Simulation summary

With HSE06 hybrid DFT, we obtain for tetragonal YLu3Co4C4 (No. 121) (remark: doubtful) an energy of mixing from YCoC and LuCoC in the P42/mmc structure of 1.241 meV/atom.